First-principles data

HSE06 gives anti-Ruddlesden-Popper Sr4P2O in I4/mmm, No. 139 a computed least direct gap of 1.98 eV.
a calculation of effective masses (r2SCAN on HSE06's structure, without spin-orbit coupling) predicts that rhombohedral Pb2ScSbO6 in R3, No. 146 has a hole mass in the lightest direction of 0.82 mₑ, a hole mass in the heaviest direction of 0.91 mₑ, a holes' distance to the next band at their edge of 0.88 eV, an electrons' least distance to the next band, among the states near their edge of 0.52 eV and a holes' least distance to the next band, among the states near their edge of 0.78 eV.